{"formula": "the reaction Ru(cyclo[C(CHCH3)CHCHCHCH])(EtCp)* → Ru(EtCp)* + cyclo[C(CHCH3)CHCHCHCH]* on Ru(10-11)", "xc": "rev-vdW-DF2", "remark": "this method puts whole depositions too far uphill", "energy change of the surface reaction, each species adsorbed on its own [eV]": -0.68}
{"formula": "AlN in the amorphous state", "case": "reaction Al-N + H2O → Al-OH + H-N of one molecule with one Al-N bond, at one 1.86 Å bond picked for a low product, with the attacked Al bonded to 4 N, and the leaving N to 4 Al at angles of 94°, 101° and 139° to the bond", "xc": "rev-vdW-DF2 on r²SCAN+rVV10 geometries", "remark": "the same calculation in r2SCAN+rVV10 missed its lab check on reaction energies; a learned potential made the glass; other bonds change too; the search is unsure in glasses with a metal; the molecule falls apart with no barrier; the attacked bond doesn't fully break", "reaction energy relative to the gas-phase molecule and the pristine glass (negative = exothermic) [eV]": -1.83}
{"formula": "breakdown of SiH2CH3 already adsorbed on Co/Si-terminated CoSi2(110) into CH3* and SiH2*", "xc": "RPBE//rev-vdW-DF2", "remark": "not checked against measurements", "energy change of the surface reaction, each species adsorbed on its own [eV]": 0.44}
{"formula": "clean Pt(111)", "case": "reaction Mo(MeCp)(CO)2(NO) → Mo(MeCp)(CO)2* + NO* (Mo(MeCp)(CO)2(NO) = dicarbonyl(methylcyclopentadienyl)(nitrosyl)molybdenum), 1.07 nm² cell", "xc": "rev-vdW-DF2//r²SCAN+rVV10", "remark": "not checked against measurements; its electronic state is in doubt", "ΔE_rxn (separated reactants → adsorbed products) [eV]": -3.09}
{"formula": "(2×1) phase of H-covered Si(001)", "case": "reaction H* + H* → H2(g) (recombinative desorption) at facing atoms of two dimer rows (Si-H and Si-H), 2.36 nm² cell", "xc": "RPBE//r²SCAN+rVV10", "remark": "not checked against measurements", "energy change of reaction, final state = separated products [eV]": 2.14, "energy change of reaction up to the adsorbed products [eV]": 2.18, "desorption energy of the volatile product [eV]": -0.04}
{"formula": "amorphous Y2Si2O7", "case": "reaction Si-O + H2O → Si-OH + H-O of one molecule with one Si-O bond, at one 1.62 Å bond picked as typical, with the attacked Si bonded to 4 O, and the leaving O to 1 Si and 2 Y at angles of 96° and 122° to the bond", "xc": "r²SCAN+rVV10", "remark": "this method missed its lab check on reaction energies; a learned potential made the glass; other bonds change too; the search is unsure in glasses with a metal; the molecule splits at another bond first; the attacked bond doesn't fully break", "reaction energy relative to the gas-phase molecule and the pristine glass (negative = exothermic) [eV]": 0.96}
{"formula": "hydroxylated wurtzite ZnO(0001), with 5.6 bridging OH per nm²", "case": "reaction O-ZnEt* → O-ZnH* + CH2=CH2 (β-hydride elimination; following O-H* + ZnEt2 → O-ZnEt* + C2H6; the grafted Zn is bonded to one O and one OH of the surface), 1.08 nm² cell", "xc": "r²SCAN+rVV10", "remark": "not checked against measurements; the polar slab has an unscreened field", "energy change of reaction, final state = separated products [eV]": 1.48, "reaction energy to the separated products at the best site found [eV]": 1.30, "energy change of reaction up to the adsorbed products [eV]": 1.03, "desorption energy of the volatile product [eV]": 0.45}
{"formula": "clean TiN(100)", "case": "reaction [C2H5O]* + MoCl5 → Cl* + [C2H5O]MoCl4 at a full inhibitor layer of ethanol (bound by EtOH → C2H5O* + ½ H2; 6.7 per nm²), less one molecule per cell,, 1.78 nm² cell", "xc": "optB88-vdW//r²SCAN+rVV10", "remark": "not checked against measurements", "ΔE, separated reactants → separated products [eV]": -0.14}
{"formula": "the reaction MoOBr* → MoO* + Br* on Si-terminated hexagonal MoSi2(10-11)", "xc": "RPBE//rev-vdW-DF2", "remark": "this method puts whole depositions too far uphill; the surface itself rearranges", "energy change of the surface reaction, each species adsorbed on its own [eV]": 0.36}
{"formula": "CNH(ads) → CN(ads) + H(ads) on Si-terminated IrSi(011) (axes b < a < c)", "xc": "optB88-vdW//rev-vdW-DF2", "remark": "not checked against measurements", "energy change of the surface reaction, each species adsorbed on its own [eV]": 0.34}
{"formula": "the reaction Ir(CH3C(O)CC(CH3)O)(CO)2* → Ir(CO)2* + CH3C(O)CC(CH3)O* on Ir(111)", "xc": "optB88-vdW//rev-vdW-DF2", "remark": "this method puts whole depositions too far uphill", "energy change of the surface reaction, each species adsorbed on its own [eV]": 0.09}
{"formula": "elementary step CH3C(CH3)N* + * → CH3C(CH2)N* + H* on Al3Ta(110) with Al termination", "xc": "RPBE//rev-vdW-DF2", "remark": "not checked against measurements", "energy change of the surface reaction, each species adsorbed on its own [eV]": 1.05}
{"formula": "hydroxylated hexagonal La2O3(0001), with 10.0 OH per nm²", "case": "reaction O-H* + HfCl4 → O-HfCl3* + HCl (first ligand exchange), 1.20 nm² cell", "xc": "RPBE//r²SCAN+rVV10", "remark": "not checked against measurements", "energy of the separated products relative to the separated reactants, at the best site found [eV]": -1.34}
{"formula": "the reaction Ni(CH3N(CH3)CH2C(CH3)O)* → Ni* + CH3N(CH3)CH2C(CH3)O* on Ni-terminated δ-Ni2Si(100) (axes b < a < c)", "xc": "RPBE//rev-vdW-DF2", "remark": "this method puts whole depositions too far uphill", "energy change of the surface reaction, each species adsorbed on its own [eV]": 0.02}
{"formula": "the reaction Mo(NH2)(Cp)* → Mo(NH2)* + (Cp)* on Mo/N-terminated β-Mo2N(001)", "xc": "r²SCAN+rVV10//rev-vdW-DF2", "remark": "this method puts whole depositions too far uphill", "energy change of the surface reaction, each species adsorbed on its own [eV]": 0.85}
{"formula": "OH-terminated amorphous SiO2 (4.1 OH nm⁻²)", "case": "reaction Mo(cht)(CO)3 → Mo(cht)(CO)2* + CO (Mo(cht)(CO)3 = tricarbonyl(cycloheptatriene)molybdenum) at a full inhibitor layer of (dimethylamino)trimethylsilane (bound by SiMe3(NMe2) + H* → SiC3H9* + C2H7N; 2.8 per nm²), 1.45 nm² cell", "xc": "r²SCAN+rVV10", "remark": "not checked against measurements; one patch of a glass that a learned potential made; the slab has a lower form", "ΔE, separated reactants → separated products [eV]": 1.59}
{"formula": "elementary step Rh(PF3)3* → Rh(PF3)2* + PF3* on Si-terminated RhSi(011) in the MnP structure (b < a < c setting)", "xc": "r²SCAN+rVV10//rev-vdW-DF2", "remark": "this method puts whole depositions too far uphill", "energy change of the surface reaction, each species adsorbed on its own [eV]": -0.34}
{"formula": "reaction MoCp(CO)2* → MoCp(CO)* + CO* on Mo(111)", "xc": "r²SCAN+rVV10//rev-vdW-DF2", "remark": "this method puts whole depositions too far uphill", "energy change of the surface reaction, each species adsorbed on its own [eV]": -0.07}
{"formula": "*SiClI2 → *SiClI + *I on C54-TiSi2(111) (Si-terminated)", "xc": "rev-vdW-DF2", "remark": "not checked against measurements", "energy change of the surface reaction, each species adsorbed on its own [eV]": -0.17}
{"formula": "Cl–Si bond scission of SiCl* to Cl* + Si* over Rh(111)", "xc": "RPBE//rev-vdW-DF2", "remark": "not checked against measurements", "energy change of the surface reaction, each species adsorbed on its own [eV]": 0.49}
{"formula": "amorphous SiOCN with 11% H (modelled as Si40O40N18C10H14)", "case": "reaction Si-C + H2 → Si-H + H-C of one molecule with one Si-C bond, at one 1.99 Å bond picked for a low transition state, with the attacked Si bonded to 2 O, 1 N and 1 C, and the leaving C to 4 Si at angles of 101°, 109° and 119° to the bond", "xc": "r²SCAN+rVV10", "remark": "this method missed its lab check on reaction energies; the glass is a bond-switching model", "reaction energy relative to the gas-phase molecule and the pristine glass (negative = exothermic) [eV]": -0.14}
{"formula": "HfSiO4 in the amorphous state", "case": "reaction Hf-O + HCl → Hf-Cl + H-O of one molecule with one Hf-O bond, at one 2.16 Å bond picked as typical, with the attacked Hf bonded to 7 O, and the leaving O to 1 Si and 2 Hf at angles of 91° and 137° to the bond", "xc": "PBE0-D3(BJ) on r²SCAN+rVV10 geometries", "remark": "the same calculation in r2SCAN+rVV10 missed its lab check on reaction energies; a learned potential made the glass; the search is unsure in glasses with a metal; the attacked bond doesn't fully break", "reaction energy relative to the gas-phase molecule and the pristine glass (negative = exothermic) [eV]": 0.39}
{"formula": "reaction Al(N(CH3)2)2(EtCp)* → Al(N(CH3)2)2* + (EtCp)* on Al-terminated RuAl(100)", "xc": "rev-vdW-DF2", "remark": "this method puts whole depositions too far uphill", "energy change of the surface reaction, each species adsorbed on its own [eV]": 0.21}
{"formula": "fluorinated cubic bixbyite In2O3(111) (bridging F: 3.4 nm⁻²)", "case": "etch step *InF + HCl(g) → *InF-Cl + H (on 1 O) (HCl splitting its H-Cl bond), at a site with one In that starts bonded to O at 2.15, O at 2.16, O at 2.20, O at 2.25, O at 2.27 and F at 2.28 Å, 1.78 nm² cell", "xc": "RPBE//r²SCAN+rVV10", "remark": "not checked against measurements; other bonds change too; the product isn't quite the equation's", "energy change on forming the product from the separated reactants [eV]": -0.65}
{"formula": "bare tetragonal SrTiO3(001), TiO2-ended", "case": "etch step SF4(g) → F (on 1 Ti) + SF3 (on 1 O and 1 Ti) (SF4 breaking its S-F bond), 1.21 nm² cell", "xc": "r²SCAN+rVV10", "remark": "not checked against measurements", "energy of the product relative to the separated reactants [eV]": -1.95}
{"formula": "surface reaction Hf(NH)I_ads → Hf(NH)_ads + I_ads on HfN(100), Hf/N termination", "xc": "r²SCAN+rVV10//rev-vdW-DF2", "remark": "this method puts whole depositions too far uphill; the program warned about an electronic state", "energy change of the surface reaction, each species adsorbed on its own [eV]": 0.78}
{"formula": "surface reaction HCl* + O* → OH* + Cl* on the W(110) surface", "xc": "optB88-vdW//rev-vdW-DF2", "remark": "not checked against measurements", "energy change of the surface reaction, each species adsorbed on its own [eV]": -1.05}
{"formula": "amorphous Si3N4 with 4.3 NH2 and 4.3 NH per nm², carrying the product of Ru(dmbd)(CO)3 → Ru(dmbd)(CO)2* + CO", "case": "reaction Ru(dmbd)(CO)2* + H2 → Ru(dmbd)(CO)(H2)* + CO (with the co-reactant's H-H bond parted), 1.16 nm² cell", "xc": "optB88-vdW//r²SCAN+rVV10", "remark": "not checked against measurements; its edge-sharing tetrahedra may be unusually reactive; one patch of a glass that a learned potential made; the slab has a lower form", "ΔE_rxn (separated reactants → adsorbed products) [eV]": 1.34, "ΔE, separated reactants → separated products [eV]": 1.41, "ΔE_des (gaseous product) [eV]": 0.07}
{"formula": "surface reaction NiCl2* + SiH3* ⟶ NiCl* + SiH3Cl* on the Ni/Si-terminated NiSi(111) slab", "xc": "r²SCAN+rVV10//rev-vdW-DF2", "remark": "this method puts whole depositions too far uphill", "energy change of the surface reaction, each species adsorbed on its own [eV]": 0.74}
{"formula": "dissociation of adsorbed CH3NH2 to adsorbed CH3 and NH2 on Si-terminated HfSi(210) (lattice constants b < c < a)", "xc": "optB88-vdW//rev-vdW-DF2", "remark": "not checked against measurements", "energy change of the surface reaction, each species adsorbed on its own [eV]": 0.14}
{"formula": "amorphous TiO2 with 4.1 OH per nm²", "case": "reaction [C4H9S]* + Hf(NMe2)4 → NMe2* + [C4H9S]Hf(NMe2)3 (Hf(NMe2)4 = tetrakis(dimethylamido)hafnium) at a full inhibitor layer of butanethiol (bound by BuSH + OH* → C4H9S* + H2O; 2.7 per nm²), 1.46 nm² cell", "xc": "r²SCAN+rVV10", "remark": "not checked against measurements; one patch of a glass that a learned potential made", "ΔE, separated reactants → separated products [eV]": 0.12}
{"formula": "the reaction CCCC* → CCC* + C* on Al/Ir-terminated IrAl(110)", "xc": "RPBE//rev-vdW-DF2", "remark": "not checked against measurements", "energy change of the surface reaction, each species adsorbed on its own [eV]": 0.88}